First-principles data

Within r2SCAN+SOC, the (11-20) surface of Ba2ZnAl (R3m) (4.5 Å film) is found to have a calculated bandgap energy of 0.00 eV.
A (11-20) slab of Bi2Sb2Te3 (#166) (thickness t = 6.6 Å) was studied in rSCAN, where its electron work function equals 4.61 eV.
Rh_Ge in Ni2GeO4 (#227) (site fraction 1/4) was studied in r2SCAN+rVV10, where its substitutional energy equals 4.87 eV.
Within MACE-MPA-0 (machine-learned potential), NiCo3Mn4 (#42) is found to have a θ_D^el of 478.7 K.
Within DFT (r2SCAN), the (11-20) surface of Mo2Ru3Ni (P3m1) (8.1 Å film) is found to have a mean nearest-neighbour distance of 2.526 Å, a geometric slab thickness excluding atomic radii of 6.708 Å and a shortest interatomic contact of 2.357 Å.
A (11-20) slab of AuPd2RhMg4 (#166) (thickness t = 11.1 Å) was studied in hybrid DFT (HSE06), where its calculated bandgap energy equals 0.00 eV.
Within rev-vdW-DF2, ordered PbS0.6Se0.4 (#139) (remark: doubtful: it includes the strain energy of another functional's geometry) is found to have a formation energy from the elements of -0.66 eV/atom.
MgSbTe2Br (#12) was studied in HSEsol, where its calculated bandgap energy equals 1.75 eV.
Within DFT (PBEsol), P_Se (site 1 of 2) in AlLa5Se8 (#82) (site fraction 1/16) is found to have a lattice parameter along the a axis of 8.924 Å, a c-axis lattice parameter of 8.943 Å, a mean dopant–neighbour distance over the 9 closest atoms of 3.099 Å and a volume change per atom of -0.595 %.
Within DFT (PBEsol), TlSr2SbO6 (#148) is found to have a calculated widest gap in the density of states around E_F of 1.181 eV and a calculated highest occupied to lowest unoccupied eigenvalue gap of 1.181 eV.
Within OFR2, P_N (site 2 of 2) in Ta5CN4 (#187) (site fraction 1/16) (remark: doubtful: it includes the strain energy of another functional's geometry) is found to have a substitutional energy of 3.15 eV.
Pb substituting for Sb in A15 V3Sb (Pm-3n) (1 in 8) was studied in DFT (PBEsol), where its electronic density of states near the Fermi level (within about 0.4 eV) equals 0.911 states/eV per atom.
Te substituting for Br in BeCu2Br4 (I-42m) (1 in 20) was studied in DFT (PBEsol), where its total spin magnetic moment of the cell equals 1 Bohr magnetons and its highest spin moment of any atom equals 0.197 Bohr magnetons.
Ge_As (site 3 of 5) in Ga6In2As5Sb3 (#156) (site fraction 1/15) was studied in optPBE-vdW (remark: doubtful: it includes the strain energy of another functional's geometry), where its substitutional energy equals 0.71 eV.
As substituting for Te in Li8TeS3 (Pm-3m) (1 in 4) was studied in DFT (r2SCAN), where its lattice parameter along the a axis equals 5.871 Å and its volume change per atom equals -1.303 %.
A neutral Se vacancy in W2MoSe2Te4 (P-6m2) (36-atom cell) was studied in rVV10 (remark: doubtful: the moment doesn't fit the electron count, so bands are partly filled on this k-mesh), where its total spin magnetic moment of the cell equals 0.507 Bohr magnetons and its highest spin moment of any atom equals 0.165 Bohr magnetons.
Within DFT (r2SCAN), Ga_Pb (next to 3 S and 3 Se) in Pb4S2SeTe (#166) (site fraction 1/16) is found to have a substitutional energy of 1.24 eV.
Within r2SCAN+D3(BJ)-ATM, Al3InP3Sb (#160) is found to have a calculated widest gap in the density of states around E_F of 0.780 eV and a calculated highest occupied to lowest unoccupied eigenvalue gap of 0.780 eV.
Within mBEEF, neutral Au_Pd in In3Au3Pd2 (#157) (periodic cell with 24 atoms) is found to have an electronic density of states near the Fermi level (within about 0.4 eV) of 0.239 states/eV per atom.
The (10-10) surface of Mn2Ga2Si (P-3m1) (10.4 Å film) was studied in DFT (r2SCAN), where its E_surf equals 1.47 J/m2.
CuScBaSe3 (#63) was studied in DFT (PBEsol), where its bulk modulus equals 56 GPa.
Within DFT (r2SCAN), a (001) slab of Au2Ni4Si7 (ca. 8 Å thick, outermost nickel exchanged for palladium) is found to have an electron work function of 4.95 eV.
A (100) slab of ordered BaSe0.5Te0.5 (#59) (thickness t = 11.9 Å) was studied in SCAN (remark: doubtful: it includes the strain energy of another functional's geometry), where its E_surf equals 0.64 J/m2.
OsCr3S4 (#2) was studied in DFT (r2SCAN), where its calculated bandgap energy equals 0.00 eV.